[HSE06 band edges on the r2SCAN+rVV10 line-up] Pca2_1 Hf₀.₅Zr₀.₅O₂(111) ferroelectric capacitor with Pt(111) electrodes under short-circuit boundary conditions, 6 cation planes thick, ordered alloy, fcc Pt strained to fit the film, abrupt single-domain model, polarization counted from cubic fluorite, with Nb in place of all the outermost cations and 1/2 O added for each outermost cation at its top interface, polarized toward the top interface (remark: this method missed its lab check; an electrode reconstructed; rough, as the potential in the film isn't linear; the film became distorted at an interface): n-type SBH (polarization away from the interface) = 2.91 eV, conduction-band offset from the electrode Fermi level (P toward the interface) = 2.38 eV, Schottky barrier for holes Φ_Bp (P away from the contact) = 2.89 eV, p-type Schottky barrier with polarisation pointing towards the interface = 3.41 eV
[RPBE on r2SCAN+rVV10 geometries] a shorted capacitor of polar (Pca21) ZrO2 (001) between Zr-ended ZrN(111) electrodes, 8 cation planes thick, rock-salt ZrN strained to fit the film, abrupt single-domain model, polarization counted from cubic fluorite (remark: the same calculation in HSE06 missed its lab check; the electrode is strained by up to 6.2%; a band edge is near the Fermi level in r2SCAN+rVV10, so carriers may spill into the film; electrons in the film probably pin an interface's barrier): n-type SBH (polarization away from the interface) = 0.67 eV, conduction-band offset from the electrode Fermi level (P toward the interface) = 0.13 eV
[HSE06 band edges on the r2SCAN+rVV10 line-up] Pt(111)/wz-Al₀.₆₇Sc₀.₃₃N(0001)/Pt(111) heterostructure under short-circuit conditions, 8 cation planes thick, ordered alloy with zigzag chains of the rarer cation, fcc Pt strained to fit the film, abrupt single-domain model, with Mo in place of the metal of the electrode's first plane at its top interface, polarized toward the top interface (remark: this method missed its lab check; an electrode reconstructed): n-type SBH (polarization away from the interface) = 2.14 eV, conduction-band offset from the electrode Fermi level (P toward the interface) = 1.83 eV, Schottky barrier for holes Φ_Bp (P away from the contact) = 2.00 eV, p-type Schottky barrier with polarisation pointing towards the interface = 2.31 eV
[r2SCAN+rVV10] MFM capacitor at V = 0 (film: Pca21 Hf₀.₅Zr₀.₅O₂ (001), both electrodes: W (110)), 8 cation planes thick, ordered alloy, bcc W strained to fit the film, abrupt single-domain model, polarization counted from cubic fluorite, with Al in place of all the outermost cations and 1/2 O removed for each outermost cation at its top interface, polarized toward the top interface (remark: the same calculation in HSE06 missed its lab check): conduction-band offset from the electrode Fermi level (P toward the interface) = 1.62 eV
[spin-polarized r2SCAN+rVV10 on geometries relaxed without spin] a shorted capacitor of tetragonal (P4mm) PbTiO3 (001) on SrO-ended SrRuO3(001) and under Ir(001), 17 cation planes thick, ending in TiO2, cubic perovskite SrRuO3 and fcc Ir strained to fit the film, abrupt single-domain model, polarized away from the top interface, reached by spontaneous reversal from the opposite polarity (remark: the same calculation in HSE06 missed its lab check; carriers spilled into the film in r2SCAN+rVV10, so barriers and fields reflect a pinned band edge, not the interface): n-type SBH (polarization away from the interface) = 0.52 eV, conduction-band offset from the electrode Fermi level (P toward the interface) = -0.30 eV, Schottky barrier for holes Φ_Bp (P away from the contact) = 1.47 eV, p-type Schottky barrier with polarisation pointing towards the interface = 2.29 eV
[PBEsol with a finer k-mesh on r2SCAN+rVV10 geometries] a shorted capacitor of polar (Pca21) Hf0.5Zr0.5O2 (111) between Ru(0001) electrodes, 6 cation planes thick, ordered alloy, hcp Ru strained to fit the film, abrupt single-domain model, polarization counted from cubic fluorite, with Zn in place of all the outermost cations and 1 O removed for each outermost cation at its top interface, polarized away from the top interface (remark: the same calculation in HSE06 missed its lab check): n-type SBH (polarization away from the interface) = 2.60 eV, conduction-band offset from the electrode Fermi level (P toward the interface) = 1.70 eV, Schottky barrier for holes Φ_Bp (P away from the contact) = 1.40 eV, p-type Schottky barrier with polarisation pointing towards the interface = 2.31 eV
[r2SCAN+rVV10] ZrN/Al₀.₇₅Y₀.₂₅N/ZrN stack in short circuit ((0001)-oriented wurtzite film, Zr-terminated (111) electrodes), 8 cation planes thick, ordered alloy with zigzag chains of the rarer cation, rock-salt ZrN strained to fit the film, abrupt single-domain model (remark: the same calculation in HSE06 missed its lab check; carriers spilled into the film in r2SCAN+rVV10, so barriers and fields reflect a pinned band edge, not the interface): n-type SBH (polarization away from the interface) = -0.48 eV, conduction-band offset from the electrode Fermi level (P toward the interface) = 1.30 eV, Schottky barrier for holes Φ_Bp (P away from the contact) = 3.76 eV, p-type Schottky barrier with polarisation pointing towards the interface = 1.97 eV
[PBEsol on r2SCAN+rVV10 geometries] a shorted capacitor of wurtzite Al0.67Sc0.33N (0001) between Mo(110) electrodes, 8 cation planes thick, ordered alloy with zigzag chains of the rarer cation, bcc Mo strained to fit the film, single domain, with 1/3 O added for each outermost cation at its top interface, polarized away from the top interface (remark: the same calculation in HSE06 missed its lab check; an interface reacted): n-type SBH (polarization away from the interface) = 1.13 eV, conduction-band offset from the electrode Fermi level (P toward the interface) = 1.14 eV, Schottky barrier for holes Φ_Bp (P away from the contact) = 1.70 eV, p-type Schottky barrier with polarisation pointing towards the interface = 1.69 eV